DFT results

wurtzite Zn0.67Mg0.33O(0001) film sandwiched between Zr-terminated ZrN(111) electrodes under short-circuit conditions, monodomain ordered-alloy slab of 8 cation planes, minority cations forming zigzag chains, NaCl-structure ZrN strained to be commensurate with the slab by PBEsol on r²SCAN+rVV10 geometries (remark: not checked against measurements; an interface reacted; carriers spilled into the film in r2SCAN+rVV10, so barriers and fields reflect a pinned band edge, not the interface) => out-of-plane electric field in the film (negative if it opposes the polarization) -3.4 MV/cm
ZrSiO4 in I41/amd, F on O's site, net spin 0 μB at charge +1 and 1 μB at charge 0 by r²SCAN (remark: one charge is never the lowest (negative U); such values missed their lab check) => relaxation energy (charge +1, from the geometry of charge 0) 0.72 eV, Huang Rhys factor (charge +1, from the geometry of charge 0) 13, effective phonon energy (charge +1, along the +1/0 configuration coordinate) 45 meV, effective phonon energy (charge 0, along the +1/0 configuration coordinate) 31 meV, emission width at 0 K (hole capture at charge 0) 0.54 eV
etch reaction of Ge(OH)3-GeH3 with NH4⁺/HF2⁻ (germanium cluster model, Ge-Ge bond breaking, aqueous), extra explicit H2O: 3, etchant: 1 M and preassociated, path: direct, adduct-free, not the lowest found by LC-ωPBE-D3(BJ)/SMD//B3LYP-D4 (remark: this method missed its lab check; ωB97M-V's barriers for Ge and SiGe are far above those from measured etch rates) => Gibbs energy barrier at 25 °C (largest rise from the reactants or any minimum reached first) 166.2 kJ/mol
amorphous 2:3:1 indium-gallium-zinc oxide, Ga atom (bonded to 4 O at 1.84 to 1.94 Å), pristine structure from quench run 4 by r²SCAN (remark: such values missed their lab check; a learned potential made the glass) => quadrupole coupling C_Q of ⁷¹Ga 16.1 MHz, field-gradient asymmetry η 0.83
cubic ZnTe in F-43m, no. 216, In_Zn, q = +1, defect density 1×10²⁰ cm⁻³, without phonon-carrier scattering by r²SCAN + T-matrix and Boltzmann transport (remark: this method missed its lab check on dopants that give free carriers; the defect's scattering is probably a little low; the change in the bonds probably reaches beyond the atoms calculated) => lattice thermal conductivity at 300 K (with only the defect's force-constant change) 17.1 W/(m K)
the reaction CH2NCCH* → CHCN* + CH2* on Al/Cu-terminated η2-CuAl(001) (axes b < c < a) by optB88-vdW//rev-vdW-DF2 (remark: not checked against measurements) => reaction energy (each species adsorbed separately) -0.60 eV
α-cristobalite SiO2(101) with 2.4 OSiMe3 and 2.4 OH per nm², Ti atom (bonded to 4 Br, and to O of the surface) of intact adsorbed TiBr4, coverage 0.61 per nm² by r²SCAN on r²SCAN+rVV10 geometries (remark: one of several forms of this termination) => Bader charge of Ti (ground state) 1.89 e
vacant C site near the interface of SiO2 on 4H-SiC(1-100), 2.1 Å past interface 2 into 4H-SiC, position bonded to 4 silicon atoms by HSE (remark: one site in one model; this method missed its lab check) => isotropic Si-29 hyperfine coupling of the atom with the most spin (charge state -1) -363.4 MHz
a-HfO2 with F coverage of 6.7 nm⁻², C atom (in CHO2; bonded to H and 2 O) of reacted HCOOH (split into CHO2 (on Hf) and H (on O)), surface coverage 0.84 nm⁻² by r²SCAN ΔSCF on r²SCAN+rVV10 geometries (remark: its lab check passed, but had no case like this; one small patch, and a learned potential made the glass; the surface is metastable, as it has a lower form; other products may be lower; less sure, as electrons probably drifted into a level that the hole pulls down) => core-level C 1s binding energy (from the vacuum level of the adsorbate-free surface, calibrated to one measured line) 294.14 eV
N diffusion along the coincidence interface of Ir(111) with N-terminated WC-type TaN(0001), 16:13 lattice match, 13.9° rotation, strains of 2.7% and 2.7% in TaN by GGA-PBEsol (remark: the same calculation in r2SCAN missed its lab check; an idealized interface; some host atoms leave their sites in the lowest form) => activation energy including any defect formation (along [-101]) 1.19 eV, activation energy including any defect formation (along [1-21]) 1.19 eV, activation energy in the easiest direction minus the bulk's -0.92 eV, activation energy in the easiest direction minus the bulk's, plus the segregation energy -2.58 eV
an O vacancy near the interface of orthorhombic HfO2(100) on amorphous SiO2, 0.3 Å into the orthorhombic HfO2 from interface 1, at a site bonded to 2 Hf + 1 Si by HSE (remark: one site in one model; a metastable level; includes a wider rearrangement of the stack; this method missed its lab check; includes rebonding) => vertical level above valence band of orthorhombic HfO2 (charge +1 to 0) 5.64 eV, relaxation energy after the vertical transition (charge +1 to 0) 2.78 eV, vertical level above valence band of orthorhombic HfO2 (charge 0 to +1) 0.64 eV, relaxation energy after the vertical transition (charge 0 to +1) 2.22 eV, mass-weighted displacement ΔQ between the charge states (+1/0) 14.5 amu^½ Å
gas-phase ion-pair formation e⁻ + Hf(SiCl3)(NMe2)3 → Hf(NMe2)3⁺ + SiCl3⁻ + e⁻ by ωB97M-V//ωB97X-D3(BJ) (remark: not checked against measurements) => thermochemical threshold energy at 0 K 5.87 eV
(CH3)3CNH2 adsorbed on the Ru(0001) surface precovered with 7.9 × 10^14 NH/cm², in-plane cell area 1.02 nm² by rev-vdW-DF2 (remark: this method missed its lab check on clean surfaces; the layer rearranges into a higher form than its reference, and a lower one may exist) => adsorption energy (negative if bound) -0.78 eV, change in adsorption energy from the clean surface (positive if weaker) 0.66 eV
reactant complex of the gas-phase ligand exchange Ir(Me-amd)(CO)2 + Zn(C2H5)2 → Ir(C2H5)(CO)2 + Zn(Me-amd)(C2H5), singlet; Me-amd: N,N'-dimethylacetamidinate by ωB97X-D3(BJ) => Zn-N distance (bond that the reaction forms) 2.58 Å, Zn-N Mayer bond order (bond that the reaction forms) 0.08
wurtzite GaN in P6_3mc, no. 186, Ca_Ga, charge 0, spin 1/2, about Cs symmetry, nucleus: Ga with 4 N at 1.93 to 1.95 Å, 4.67 Å from the atom with the most spin, mean of 2 alike by HSE (remark: the isotropic part lacks core polarization) => principal ⁶⁹Ga hyperfine value (smallest in size) -0.06 MHz, principal ⁶⁹Ga hyperfine value (middle in size) -9.01 MHz, principal ⁶⁹Ga hyperfine value (largest in size) -9.21 MHz
N vacancy near the interface of a Si3N4 layer on the polar faces of Al0.25Ga0.75N, interface 1: metal-face Al0.25Ga0.75N(0001)/Si3N4, 1.4 Å into Al0.25Ga0.75N by TASK (remark: one site in one model; a metastable level in HSE06; the same calculation in HSE06 missed its lab check) => transition level above valence band of Al0.25Ga0.75N (+3/+2) 0.24 eV